YCuF4 in P4/nbm, No. 125 by DFT-r2SCAN -> density 4.84 g/cm^3, E_hull (compound itself excluded from the hull) 163 meV per atom, cohesive energy 5.21 eV/atom
Sr3As4 in Fdd2, No. 43 by DFT-HSE06 -> net magnetic moment μ 0.00 μB/atom
Mo2Si3 in I4/mmm by DFT-PBEsol -> shear modulus 85 GPa, Young's modulus E 226 GPa
Sc4Sb4SeS11 in P1, gap: HSE06, wavelength: 1310, height: 262 by r²SCAN with the gap of HSE06, with independent particles -> maximum refractive index over all polarization directions at a wavelength of 1310 nm 3.12
ZnPbP8(10-1) slab in P21/m, No. 11 by DFT-r2SCAN -> IP 4.40 eV
Li2MgSn2Te4 in R-3m, No. 166 by DFT-r2SCAN -> ε_inf 12.02
cubic perovskite CsCdBr3 in Pm-3m, No. 221, temperature: 600, bands: hse06, doping: 21 by Boltzmann transport with scattering in proportion to the density of states (r²SCAN's bands fitted to HSE06's, with spin-orbit coupling) -> Seebeck coefficient at 600 K and a hole concentration of 10²¹ cm⁻³ with a scattering rate proportional to the density of states 72 μV K⁻¹
BeTe in P63mc, No. 186 by G0W0 with spin-orbit coupling -> theoretical Eg 3.10 eV; vs experimental value: BeTe (zinc blende, F-43m): band gap 2.8 eV (300 K, indirect, optical reflection)
ordered SnTe0.5Se0.5 in P21/c, No. 14 by DFT-HSE06 -> theoretical smallest valence-to-conduction band separation at the same k-point 1.08 eV
rock-salt EuO, temperature: 600 by Boltzmann equation in the hybrid HSE06 -> mean relative phonon linewidth at 600 K (BTE, HSE06) 10.90 %
NdWBO6 in P21 by r²SCANh -> density 6.53 g/cm^3, E_hull (compound itself excluded from the hull) 19 meV per atom
KCaAu10 in Pmmm by DFT-r2SCAN -> V/N 21.0 A^3/atom
FeN(11-20) slab in P63mc, No. 186 by DFT-r2SCAN -> surface energy σ 1.70 J/m²
Y4Ni3Zn in Pmm2, No. 25 by DFT-r2SCAN -> theoretical Eg 0.00 eV
FeNi2Pt(221) slab in P4/mmm, No. 123 by DFT-r2SCAN -> workfunction 4.69 eV
Cu3Hg in P63/mmc, No. 194 by DFT-r2SCAN -> heat of formation 0.11 eV/atom